{"formula": "cubic LiCoIrSi", "sg": "F-43m", "case": "superlattice, 1/1 stacking", "xc": "r²SCAN", "Debye temperature Θ_D from the average sound velocity [K]": 507.1}